We ran DFT (LDA) on a sheet of Zr2VTe6 (C2/m) (2 layers) and found that its magnetization M is 0.16 Bohr magnetons per atom.
When a (100) slab of monoclinic iron aluminum silicide (Fe$_8$Al$_2$Si) (C2/m) (film thickness 5.0 Å) is calculated with DFT (LDA), the magnetization M is 1.61 Bohr magnetons per atom.